First-principles data

crystal & space group & expt. & theory & remark & E_f [eV atom⁻¹] \\
\hline
Pb3ZnSe4 & Amm2 & - & r²SCAN+SOC & doubtful: it includes the strain energy of another functional's geometry & -0.53 \\
IrSi5Ti2 & C222 & - & r2SCAN & - & -0.47 \\
BiO4P4Sb3 & P1 & - & r²SCAN+D3(BJ) & - & -0.83 \\
CaGeP2O8 & C2/m & - & SCAN+rVV10 & - & -2.64 \\
CaGeO3 (calcium metagermanate) & R-3 & CaGeO3 (triclinic, P-1): formation enthalpy = -1285.3 kJ/mol (298 K) & r²SCAN+rVV10 & - & -2.52 \\
ordered Cd0.4Hg0.4Zn0.2Te & R3m & - & r²SCAN+D3(BJ)-ATM+SOC & - & -0.39 \\
BiInTe2 & R-3m & - & RPA@r²SCAN & - & -0.25 \\
CaMg2SeS2 & Immm & - & LDA & doubtful: it includes the strain energy of another functional's geometry & -1.70 \\
Al2CaSe4 & Cccm & - & PET-OMAD-S (machine-learned potential) & - & -1.19 \\
cinnabar-type mercury selenide & - & HgSe (α, F-43m): formation enthalpy = -60 kJ/mol (298.15 K, third-law evaluation, gas flow vapour pressure) & RPA@r²SCAN & - & -0.23 \\
FH2K3 & P-3m1 & - & RPA@r²SCAN & - & -1.17 \\
AgBaSn3 & I4mm & - & PBEsol & - & -0.48 \\
CdNSc3 & Pm-3m & - & PET-OMat-S (machine-learned potential) & - & -1.01 \\
Ba2Bi2Sr & P-3m1 & - & PET-OMat-S+D3(BJ) (machine-learned potential) & - & -0.85 \\
CsCdTlF4 & I4mm & - & WC & - & -2.16 \\
ZrAuBr6 & P-1 & - & PBEsol & doubtful: it includes the strain energy of another functional's geometry & -0.99 \\
C3CrSiTa & P3m1 & - & r2SCAN & - & 0.06 \\
ZrTi2CuGa2 & I4/mmm & - & MACE-MPA-0 (machine-learned potential) & - & -0.35 \\
Al4CuPtZr2 & Amm2 & - & PET-MAD-S 1.6 (machine-learned potential) & - & -0.72 \\
SnZnSe2 & R3m & - & r²SCAN+rVV10 & - & -0.49 \\
BrCl4Cs2OTa & I4mm & - & r²SCAN+D3(BJ)-ATM & - & -2.18 \\
SrIrAl4Si2 & P4/mmm & - & r2SCAN & - & -0.61 \\
C4HfNbSi2 & P3m1 & - & r²SCAN+rVV10 & - & -0.11 \\
CHf4N3 & Pmmm & - & PET-OMat-S (machine-learned potential) & - & -1.65 \\